First-principles data

## BaAg3Si2 (C2/m)
DFT (r2SCAN) results
bulk modulus: 68 GPa

## monoclinic RhPt5Zn6 (P2/m)
DFT (r2SCAN) results
volume: 14.0 Å³/atom